Calculated properties

Within LDA, Ir2AgCuAl6 (space group P3m1) (remark: doubtful: it includes the strain energy of another functional's geometry) is found to have an E_f of -0.50 eV per atom.
Cs2N2F (space group C2/m) was studied in PBEsol, where its E_f equals -1.19 eV per atom.